## HfSiO4 (I41/amd), vacancy of O next to a vacancy of Si, charge -1, spin 1/2, about C1 symmetry, nucleus: Si with 4 O at 1.62 to 1.63 Å, 5.46 Å from the atom with the most spin
r2SCAN on HSE06 geometries results
remark: this charge is never the stable one; the isotropic part lacks core polarization
²⁹Si isotropic hyperfine coupling constant: -0.90 MHz
anisotropic ²⁹Si hyperfine constant b (A∥ = a + 2b): -0.21 MHz

## tetragonal rutile SnO₂, Ptᵢ
DD-RSH-CAM + a hydrogenic model with r2SCAN's band mass results
remark: a lower state may be missing; spin-orbit coupling matters here, and is left out; less sure for a partly filled d or f shell; the host's gap may be too wide; this method missed its lab check
(+2/+1) level relative to the valence band maximum: 4.04 eV
(+2/+1) level's depth below the conduction band minimum: 0.10 eV
(+1/0) level relative to the valence band maximum: 4.12 eV
(+1/0) level's depth below the conduction band minimum: 0.03 eV

## reaction CF₃CH₂(g) + e⁻ → CF₃(g) + CH₂⁺(g) + 2e⁻, parent molecule: 2,2,2-trifluoroethyl radical
r2SCAN-D4//ωB97X-D3(BJ) results
remark: not checked against measurements
0 K thermochemical threshold energy: 14.96 eV

## fragmentation of gaseous Fe(CO)(NO)₂ into Fe(CO)(NO) and NO⁻ upon electron capture
r2SCAN-D4//ωB97X-D3(BJ) results
remark: not checked against measurements
0 K thermochemical threshold energy: 2.26 eV

## hydroxyl-covered wurtzite-type ZnO(0001) bearing 5.6 bridge-bonded OH groups per square nanometer, O atom (in C2H5O; bonded to C, and to Zn of the surface; accepting 2 H bonds from O) of reacted EtOH (split into C2H5O (on Zn) and H (on O)), coverage 0.92 × 10¹⁴ cm⁻²
PBEsol ΔSCF on r2SCAN+rVV10 geometries results
remark: the slab has an unscreened polarization field; the slab's own field lowers the top's lines by roughly 0.2 eV against the substrate's; other products may be lower
O 1s XPS binding energy referred to the vacuum level of the surface before adsorption and calibrated to a single measured peak: 534.16 eV
O 1s binding energy shift relative to the substrate peak: 0.63 eV

## amorphous In-Ga-Zn oxide (In:Ga:Zn = 5:1:6), Zn atom (with a share of the trapped electrons; neighbours O at 1.93, 2.03 and 2.08 Å; nearest metal In at 2.59 Å; 4.19 Å from the defect) at interstitial H (charge -1; as a hydroxyl; nearest metals In at 2.6 Å, Zn at 2.6 Å, In at 2.7 Å, Zn at 2.7 Å and In at 2.8 Å)
r²SCAN results
remark: a learned potential made the glass; the structure isn't a minimum in HSE06; it may ionize in a larger cell; metals trap two of the electrons, and in HSE06 such forms are almost never as stable as charge +1
change in atomic-sphere s occupancy Δns (same atom, with the defect minus without): 0.07

## aqueous [VO2(OH)2]⁻, tetrahedral, singlet
ωB97M-V/SMD//B3LYP-D4 with no outer waters results
min. WBI(V=O): 1.68
largest Wiberg index of the V–oxido bonds: 1.69
V-OH bond order (Wiberg): 0.76

## CCCCC adsorbed on the Ru (10-15) facet
RPBE//rev-vdW-DF2 results
remark: the same calculation in rev-vdW-DF2 missed its lab check
formation energy w.r.t. CH₄(g) + H₂(g): 8.42 eV

## reaction Mo((CH3)3CN)2(N(CH3)2)2(g) + 12 HCOOH(g) → Mo(s) + 24 CO(g) + 27 H2(g) + 2 N2(g)
r2SCAN+rVV10//rev-vdW-DF2 results
remark: this method missed its lab check, putting depositions too far uphill
electronic energy change of the reaction, ΔE: 38.63 eV
Gibbs reaction energy at 200 °C, all gases at 1 bar each: 5.92 eV
Gibbs reaction energy at 300 °C, all gases at 1 bar each: 0.52 eV
Gibbs reaction energy at 400 °C, all gases at 1 bar each: -4.92 eV

## fragmentation of gaseous TeCl(SH) into TeCl and SH⁻ upon electron capture
PBE0-D3(BJ)//ωB97X-D3(BJ) results
remark: not checked against measurements
0 K thermochemical threshold energy: 0.09 eV

## thermal ALD of Ir on Ir(211) from Ir(acac)(CO)2, then O3, then H2, doses: 10 Pa for 2 s then 100 Pa for 10 s then 100 Pa for 10 s, with 5 s purges, acac: acetylacetonate
a mean-field microkinetic model on rev-vdW-DF2 (worse than guessing on published processes) results
remark: this model missed its lab check; every site acts as a step edge in the model; the precursor already loosens a ligand as it lands; the model has no sink for the precursor's carbon, so any that stays limits growth; no sign that the precursor is stable; the precursor may go on decomposing, so the real window may end far lower; the film may be impure; near this end, the outcome rests on a by-product's vapour pressure, which is very unsure; near this end, etching may be this functional's error
atomic layer deposition window, upper temperature (scanned 50–400 °C): 375 °C

## gas-phase dissociation SiMe2(NiPr2)⁺ → SiMe(NiPr2)⁺ + CH3
ωB97M-V//ωB97X-D3(BJ) results
remark: not checked against measurements
ΔE of dissociation at 0 K: 4.13 eV